Calculated properties

[r2SCAN] Na1 Rh1 Se2 (space group #164): E_form = -0.9 eV atom⁻¹